{"formula": "a vacancy of Al paired with O in place of N at the 180° domain wall on (21-30) in wurtzite AlN", "case": "an IDB* with a kink every 2½ cells, whose step moves those kinks, charge -2, defect at (0.333, 0.667, 0) and (-0.333, 0.333, 0) of the non-polar parent's cell, one defect per 82 Å² of wall", "xc": "PBEsol on r2SCAN+rVV10 geometries", "remark": "not checked against measurements; uncorrected for its images' field, which can attract the wall", "highest overall climb for the wall to pass the defect (easier direction) [eV]": 1.584, "highest overall climb for the wall to pass the defect (harder direction) [eV]": 1.677}
{"formula": "wurtzite aluminum nitride", "sg": "P6₃mc, no. 186", "case": "Ti_Al, optimal growth conditions for doping, Ti at -1.06 eV and Al at -0.42 eV on a chemical-potential scale where the pure elements are 0", "xc": "r2SCAN with HSE06 band edges", "remark": "not checked against measurements", "formation energy with Fermi level at valence band top (charge +1) [eV]": -1.73, "formation energy with Fermi level at valence band top (charge 0) [eV]": 2.15, "formation energy with Fermi level at valence band top (charge -1) [eV]": 7.15, "formation energy with Fermi level at valence band top (charge -2) [eV]": 13.32, "formation energy with Fermi level in mid gap [eV]": 1.07}
{"formula": "clean (111) surface of rhodium", "case": "surface Rh atom (bonded to 9 Rh, and to S of the adsorbate; 0.1 Å above the adsorbate-free surface's top heavy atom) beside intact adsorbed thiophene, adsorbate coverage of 1.01 per nm²", "xc": "r2SCAN ΔSCF on r2SCAN+rVV10 geometries", "remark": "its lab check passed, but had no case like this; at best metastable, as a reacted form is lower", "core-level Rh 3d5/2 binding energy (from the Fermi level, calibrated to one measured line) [eV]": 307.13, "core-level Rh 3d5/2 binding-energy shift (relative to the substrate's own line) [eV]": -0.09, "initial-state part of the Rh 3d5/2 shift (relative to the substrate's own line) [eV]": -0.34, "final-state (screening) part of the Rh 3d5/2 shift (relative to the substrate's own line) [eV]": 0.25}
{"formula": "oxygen vacancy near the a-SiO₂/a-InGaZnO₄ interface", "case": "4.3 Å from interface 2 in a-InGaZnO₄, coordinated by 4 Zn", "xc": "HISS", "remark": "one site in one model; a metastable level in HSE06; the glass itself may hold the carrier; includes a wider rearrangement of the stack; the same calculation in HSE06 missed its lab check", "transition level above valence band of amorphous InGaZnO4 (+1/0) [eV]": 3.00}
{"formula": "oxygen interstitial (O_i) in a-In-Ga-Zn-O with In:Ga:Zn = 4:2:3", "case": "at a site where it rests at charge 0 as a peroxide ion, with O bonded to Ga at 1.89 Å, Zn at 2.09 Å, and O bonded to Ga at 2.05 Å, Zn at 2.25 Å, In at 2.40 Å", "xc": "HSE06 (relaxed in HSE06)", "remark": "a learned potential made the glass; not checked against measurements, and a related check on crystals missed; one site in one model", "transition level below conduction band (0/-1) [eV]": -0.13, "transition level below conduction band (-1/-2) [eV]": 1.26, "transition level above valence band (0/-2) [eV]": 1.70, "transition level above valence band (0/-1) [eV]": 2.40, "transition level above valence band (-1/-2) [eV]": 1.01}
{"formula": "a regular Hf-O bond near the interface of HfO2/nitrided SiO2 on Si(001)", "case": "1.1 Å into the amorphous SiO2 from interface 2, the first interface of SiO2 with HfO2, total charge 0, reaction: Hf-O + H2 → Hf-H + H-O", "xc": "HSE06 + transition-state theory with a kT/h prefactor", "remark": "one path at one site in one model; the bonds that change differ from those named; an end point may not be fully relaxed; not checked against measurements", "log10 of the zero-point-corrected forward rate per second (at 125 °C)": -18.8, "log10 of the zero-point-corrected forward rate per second (at 400 °C)": -5.6, "log10 of the zero-point-corrected reverse rate per second (at 125 °C)": 3.8, "log10 of the zero-point-corrected reverse rate per second (at 400 °C)": 7.7}
{"formula": "HNEt2 adsorbed on bare TiN(100)", "case": "adsorbed as the whole molecule, 0.86 per square nanometre", "xc": "r2SCAN+rVV10", "deformation energy of the surface [eV]": 0.09, "deformation energy of the adsorbate [eV]": 0.12, "interaction energy of the deformed adsorbate and surface [eV]": -1.36, "nonlocal dispersion term of the adsorption energy [eV]": -0.44}
{"formula": "clean (-111) face of HfO₂ in the monoclinic phase", "case": "C atom (bonded to 4 F) of intact adsorbed CF4, adsorbate coverage of 0.76 per nm²", "xc": "HSE06 ΔSCF on r2SCAN+rVV10 geometries", "remark": "its lab check passed, but had no case like this; less sure, as electrons probably drifted into a level that the hole pulls down", "core-level C 1s binding energy (from the vacuum level of the adsorbate-free surface, calibrated to one measured line) [eV]": 301.62}
{"formula": "Mo(PhEt)2 adsorbed on Mo(110) precovered with 9.1 O per nm²", "case": "1.75 nm² cell, PhEt: ethylbenzene", "xc": "optB88-vdW//rev-vdW-DF2", "remark": "the same calculation in rev-vdW-DF2 missed its lab check on clean surfaces; includes a transfer of charge that depends on the cell, and is probably overstated; it binds differently on the clean surface", "change in adsorption energy from the clean surface (positive if weaker) [eV]": 0.03}
{"formula": "cleavage of the Si–N bond of the silicon nitride cluster model Si(NH₂)(OH)₂-NHSiH₃ by HF in aqueous solution", "case": "associative pathway, 3 additional explicit waters, etchant concentration 1 mol/L", "xc": "DLPNO-CCSD(T)/CBS//B3LYP-D4 plus ωB97M-V/SMD solvation", "remark": "this method missed its lab check; the change with temperature is unreliable; probably overstates the barrier, as another protonated group would leave first; ωB97M-V's Si-N barriers are far below those from measured etch rates", "log10 of the Eyring rate per bond in s⁻¹ (80 °C, 1 mol/L of etchant)": 2.5}
{"formula": "Ir substituting for Al at the metastable form of the coincidence interface of IrAl(110) with O-terminated α-quartz SiO2(0001)", "case": "substituting on the most open Al site, one antisite atom per 1.27 nm², matched at 10:6 surface cells, rotated by 0°, SiO2 strained by 1.4% and -0.6%", "xc": "r²SCAN", "remark": "not checked against measurements; an idealized interface, with no sites tried inside the SiO2; the partner has distorted; the clean interface may be only metastable; the host has moments that may be an artifact", "segregation energy from a substitutional site in bulk IrAl (negative if bound) [eV]": -1.23}
{"formula": "ligand-exchange intermediate for TaI₅(g) + AlH₃(g) → TaHI₄(g) + AlH₂I(g)", "case": "singlet state, after bond formation but before bond cleavage", "xc": "ωB97X-D3(BJ)", "entropy at 298 K and 1 bar relative to the separated reactants [J/(mol K)]": -150.0, "Ta-Al distance (additional bond between the two reactants) [Å]": 3.13, "Ta-Al Mayer bond order (additional bond between the two reactants)": 0.23, "total Hirshfeld charge on the first reactant's atoms [e]": 0.12}